{"formula": "C7H3ClN2O2", "sg": "P-1", "case": "-0.8% uniaxial strain along [010]", "xc": "r²SCAN+D3(BJ)", "computed smallest direct gap [eV]": 2.938}